Calculations on 3R graphite (C) (P = 3 GPa) with rev-vdW-DF2 yield a calculated band gap of 0.00 eV. In the lab, C (diamond, Fd-3m) at ambient pressure shows a band gap of 5.4 eV (298 K).
Calculations on Zn2CdMg2Te5 in R3m with PBEsol0 yield a calculated band gap of 2.76 eV.
With AM05, we obtain for LaAgMo2O8 in I-4 (at 5 GPa) a calculated band gap of 2.31 eV.
With r2SCAN meta-GGA, we obtain for AlCuCaBa in R3m a calculated band gap of 0.00 eV.
With M08-HX, we obtain for Cs2KMoBrF5 in I4mm a calculated band gap of 5.91 eV.
Calculations on Ti3Ni3In2Ga in Amm2 with GGA-PBEsol yield a calculated band gap of 0.00 eV.
With HSE06 hybrid DFT, we obtain for AlCd2AgS4 in I-42m a calculated band gap of 2.48 eV.
Calculations on MgLi2Br4 in Cmmm (+2.25% shear, axes [100] and [001]) with r2SCAN meta-GGA yield a calculated band gap of 5.41 eV.
With SCAN, we obtain for Sn4SSe2Te in P2/m a calculated band gap of 0.00 eV.
Calculations on InGaAsBi in P-4m2 (on the lattice of InGaAsSb) with HSE06 hybrid DFT yield a calculated band gap of 0.00 eV.
Calculations on WHf3Se8 in P-6m2 with r2SCAN+rVV10 yield a calculated band gap of 0.00 eV.
With GGA-PBEsol, we obtain for RbAlSe2 in R-3m a calculated band gap of 1.77 eV.
With HSE06+D3(BJ), we obtain for PdGe2TeS4Se in P1 a calculated band gap of 0.86 eV.
Calculations on Zr4NbV3W4 in P2/m with GGA-PBEsol yield a calculated band gap of 0.00 eV.
With DFT-LDA, we obtain for Zn2TeSe in Cm a calculated band gap of 0.88 eV. In experiments on ZnSe0.5Te0.5 (alloy, F-43m), the band gap is 2.12 eV.
Calculations on FeAsSiO in P4mm with DFT-LDA (remark: not the ground state) yield a calculated band gap of 0.00 eV.